Computed values

formula & case & method & remark & result \\
\hline
SiO2 on 4H-SiC(0001) and (000-1) (model 2) & Si dangling bond (backed by three C) with added F (charge 0; 0.1 Å into the 4H-SiC from the interface at the Si face (0001) of 4H-SiC; nearest its centre are Si at 0.8 Å, F at 0.8 Å and C at 2.2 Å) in a stack & PBEsol on HSE06 geometries & atoms' shifts narrowly missed their lab check; one small model of the interface & initial-state O 1s binding-energy shift caused by the defect (mean over 2 atoms 3.1 Å from the defect's centre, the higher in value of 2 sorts there) -0.06 eV; initial-state Si 2p binding-energy shift caused by the defect (mean over 2 atoms 3.1 Å from the defect's centre) 0.04 eV; initial-state Si 2p binding-energy shift caused by the defect (one atom 3.2 Å from the defect's centre) -0.05 eV; initial-state O 1s binding-energy shift caused by the defect (one atom 3.3 Å from the defect's centre) -0.13 eV; initial-state Si 2p binding-energy shift caused by the defect (one atom 3.4 Å from the defect's centre) -0.03 eV; initial-state Si 2p binding-energy shift caused by the defect (one atom 3.5 Å from the defect's centre) -0.07 eV \\
SiO2 on Si(001) (model 3) & regular Si-Si bond with added 2 H (charge 0; 0.6 Å into the Si from the interface; nearest its centre are Si at 1.4 Å, O at 1.5 Å and O at 1.6 Å) in a stack & PBEsol on HSE06 geometries & atoms' shifts narrowly missed their lab check; one small model of the interface; atoms move off their sites; a lower structure may be missing & initial-state O 1s binding-energy shift caused by the defect (one atom 4.1 Å from the defect's centre) -0.02 eV; initial-state O 1s binding-energy shift caused by the defect (one atom 4.2 Å from the defect's centre) 0.00 eV; initial-state Si 2p binding-energy shift caused by the defect (one atom 4.4 Å from the defect's centre, the lower in value of 2 sorts there) -0.08 eV; initial-state Si 2p binding-energy shift caused by the defect (one atom 4.4 Å from the defect's centre, the higher in value of 2 sorts there) 0.17 eV; initial-state O 1s binding-energy shift caused by the defect (one atom 4.6 Å from the defect's centre) 0.02 eV; initial-state Si 2p binding-energy shift caused by the defect (one atom 4.6 Å from the defect's centre) 0.07 eV \\
HfO2 (monoclinic, (001) orientation) on SiO2 (amorphous) & O vacancy with added 2 H (charge +2; 0.1 Å into the monoclinic HfO2 from the interface; nearest its centre are O at 1.6 Å, H at 1.6 Å and Hf at 1.8 Å) in a stack & PBEsol on HSE06 geometries & atoms' shifts narrowly missed their lab check; one small model of the interface & initial-state O 1s binding-energy shift caused by the defect (one atom 3.8 Å from the defect's centre) 0.76 eV; initial-state O 1s binding-energy shift caused by the defect (one atom 4.2 Å from the defect's centre) 0.68 eV; initial-state O 1s binding-energy shift caused by the defect (one atom 4.3 Å from the defect's centre) 0.49 eV; initial-state O 1s binding-energy shift caused by the defect (one atom 4.5 Å from the defect's centre) 0.57 eV; initial-state Hf 4f binding-energy shift caused by the defect (one atom 4.8 Å from the defect's centre) 1.01 eV; initial-state O 1s binding-energy shift caused by the defect (one atom 5.5 Å from the defect's centre) 0.35 eV \\